Calculated properties

Within DFT (PBEsol), NbAg5Zn4 (P4/mmm) (remark: without LO-TO splitting) is found to have a highest phonon wavenumber at q = 0 (without LO–TO splitting) of 194 cm-1.